Simulation summary

When K2NdP5O15 (Cc, monoclinic) is calculated with r2SCAN, the highest polar LO phonon frequency is 1327 cm-1.
We ran r2SCAN on Na6O(SO4)2 (Fm-3m, cubic) and found that its highest polar LO phonon frequency is 1191 cm-1.